Calculations on fluorine replacing oxygen (F<sub>O</sub>) in AsInLi<sub>4</sub>O<sub>6</sub> (C2) (site 4c at 0.22 0.01 0.73, in the growth that favours it most) with r2SCAN with HSE06 band edges yield a defect formation energy with E<sub>F</sub> halfway between the VBM and CBM of 0.39 eV.

Calculations on an iodine monovacancy (V<sub>I</sub>) in Ac<sub>3</sub>IS<sub>8</sub>Si<sub>2</sub> (C2/c) (in the growth that favours it most) with r2SCAN+rVV10 with HSE06 band edges yield a defect formation energy with E<sub>F</sub> halfway between the VBM and CBM of 0.63 eV.